Computed values

- the reaction Al(CH3)3* → Al(CH3)2* + CH3* on Al-terminated Al3Ti(110) precovered with 8.6 Br per nm², 1.4 nm² cell: harmonic transition-state theory on RPBE//rev-vdW-DF2 (remark: the surface itself rearranges; the layer rearranges into a lower form than its reference; an adsorbed state may be short-lived; it may split as it lands; the layer has a lower arrangement that the search missed; counts from the reactant's rearranged layer; the top may be too high, as its layer is in a higher form than the reactant's; may include a further rebuilding of the surface; the reactant is unbound in this method, so this means little) log10 of the rate constant of the forward reaction in s⁻¹ at 200 °C -2.5, log10 of the rate constant of the forward reaction in s⁻¹ at 300 °C -0.3, log10 of the rate constant of the forward reaction in s⁻¹ at 400 °C 1.3
- surface reaction Mo(CO)6* → Mo(CO)5* + CO* on tetragonal MoSi2(110) (Mo/Si termination): harmonic transition-state theory on RPBE//rev-vdW-DF2 (remark: DFT didn't follow the whole path; the saddle is mainly another motion than the bond's breaking; the reactant is unbound in this method, so this means little) log10 of the rate constant of the forward reaction in s⁻¹ at 200 °C 9.3, log10 of the rate constant of the forward reaction in s⁻¹ at 300 °C 9.8, log10 of the rate constant of the forward reaction in s⁻¹ at 400 °C 10.2
- reaction RuCp2* → Ru(Cp)* + (Cp)* on Ru(10-15) precovered with 8.9 NH per nm², lateral cell area: 1.69 nm²: harmonic transition-state theory on optB88-vdW//rev-vdW-DF2 (remark: the same calculation in rev-vdW-DF2 missed its lab check on clean surfaces' barriers; may be too fast, as any rise to the separated fragments isn't counted) log10 of the rate constant of the forward reaction in s⁻¹ at 200 °C -5.4, log10 of the rate constant of the forward reaction in s⁻¹ at 300 °C -2.5, log10 of the rate constant of the forward reaction in s⁻¹ at 400 °C -0.4, log10 of the unblocked reaction probability per gas-surface encounter at 300 °C (no blocking by the layer) -10.6
- splitting of adsorbed C2 into 2 adsorbed carbon atoms on the (100) surface of rhodium: harmonic transition-state theory on rev-vdW-DF2 (remark: this method missed its lab check on barriers) log10 of the rate constant of the forward reaction in s⁻¹ at 200 °C 4.3, log10 of the rate constant of the forward reaction in s⁻¹ at 300 °C 5.7, log10 of the rate constant of the forward reaction in s⁻¹ at 400 °C 6.7, log10 of the site-normalized backward rate constant in s⁻¹ at unit coverages, 300 °C -10.6
- reaction Ni(tmeda)* → Ni* + tmeda* on Ni/Si-terminated NiSi(010) (axes b < a < c), tmeda: tetramethylethylenediamine: harmonic transition-state theory on RPBE//rev-vdW-DF2 log10 of the rate constant of the forward reaction in s⁻¹ at 200 °C 8.7, log10 of the rate constant of the forward reaction in s⁻¹ at 300 °C 9.6, log10 of the rate constant of the forward reaction in s⁻¹ at 400 °C 10.2, log10 of the site-normalized backward rate constant in s⁻¹ at unit coverages, 300 °C 13.1
- Ta(CH3O)5(NH3)* dissociation into Ta(CH3O)4(NH3)* + CH3O* on the nitrogen-terminated (10-11) surface of ε-TaN: harmonic transition-state theory on r2SCAN+rVV10//rev-vdW-DF2 (remark: the same calculation in rev-vdW-DF2 missed its lab check on barriers; the barrier may be too low, as DFT didn't follow the whole path) log10 of the rate constant of the forward reaction in s⁻¹ at 200 °C 12.7, log10 of the rate constant of the forward reaction in s⁻¹ at 300 °C 12.8, log10 of the rate constant of the forward reaction in s⁻¹ at 400 °C 12.8, log10 of the site-normalized backward rate constant in s⁻¹ at unit coverages, 300 °C -1.8
- reaction Al(CH3CH(CH2)CH3)(N(CH3)2)* → Al(N(CH3)2)* + CH3CH(CH2)CH3* on Al-terminated D023-ZrAl3(110): harmonic transition-state theory on optB88-vdW//rev-vdW-DF2 (remark: the same calculation in rev-vdW-DF2 missed its lab check on barriers) log10 of the rate constant of the forward reaction in s⁻¹ at 200 °C 3.6, log10 of the rate constant of the forward reaction in s⁻¹ at 300 °C 5.2, log10 of the rate constant of the forward reaction in s⁻¹ at 400 °C 6.3, log10 of the site-normalized backward rate constant in s⁻¹ at unit coverages, 300 °C 10.4
- formation of Al(CH3CH(CH2)CH3)2* and Cl* from Al(CH3CH(CH2)CH3)2Cl* on the NiAl(100) slab terminated by Al atoms: harmonic transition-state theory on r2SCAN+rVV10//rev-vdW-DF2 (remark: the same calculation in rev-vdW-DF2 missed its lab check on barriers) log10 of the rate constant of the forward reaction in s⁻¹ at 200 °C 9.8, log10 of the rate constant of the forward reaction in s⁻¹ at 300 °C 10.3, log10 of the rate constant of the forward reaction in s⁻¹ at 400 °C 10.7, log10 of the site-normalized backward rate constant in s⁻¹ at unit coverages, 300 °C 8.1, log10 of the reaction probability per gas-surface collision at 300 °C 0.0